## bare Cu(100), ordered monolayer of the phosphonic acid C12H27O3P (R-PO(OH)2 → RPO3H* + ½ H2, R = dodecyl), 3.94 molecules per nm², 1 per cell
rev-vdW-DF2 results
remark: this kind of calculation missed its lab check; such changes were mostly too negative
ΔWF upon coating: -1.40 eV